Computed values

1. cubic ScAl in Pm-3m, vacancy-mediated migration of Mg, on the Al sublattice, in a pair with one Al vacancy: r²SCAN Bader charge of Mg (in the lowest state) 1.34 e, magnetic moment of Mg (in the lowest state) 0 μB, relaxation volume (in the lowest state) 3.2 Å³, shortest Mg-Sc distance (in the lowest state) 2.94 Å, shortest Mg-Al distance (in the lowest state) 3.29 Å
2. Mg_Ta in a-Ta40W35Si25, averaged over sites: r²SCAN (remark: a learned potential made the glass) Bader charge of Mg 1.59 e, Bader volume of Mg 5.0 Å³, magnetic moment of Mg 0 μB, distance from Mg to its nearest atom 2.55 Å
3. hexagonal Re in P63/mmc, vacancy-mediated migration of Mg, on the Re sublattice, in a pair with one Re vacancy: r²SCAN Bader charge of Mg (at the transition state) 1.58 e, magnetic moment of Mg (at the transition state) 0 μB, relaxation volume (at the transition state) -1.1 Å³, shortest Mg-Re distance (at the transition state) 2.74 Å